First-principles data

Yb2Ag3RuSi4 (No. 21) was studied in optB88-vdW (remark: doubtful: it includes the strain energy of another functional's geometry), where its alloy formation enthalpy from the I4/mmm parent compounds YbRu2Si2 and YbAg2Si2 equals 49.66 meV per atom.